{"formula": "InGaZnO4 (amorphous)", "case": "O atom (bonded to 2 In and 2 Zn; 3.53 Å from the defect) at interstitial H (charge +1; as a hydroxyl; nearest metals In at 2.6 Å, Ga at 2.7 Å, Zn at 2.7 Å, Zn at 2.8 Å and Ga at 3.0 Å)", "xc": "HSE06 on r2SCAN geometries", "remark": "such values missed their lab check; a learned potential made the glass", "quadrupole coupling C_Q of ¹⁷O [MHz]": 1.94}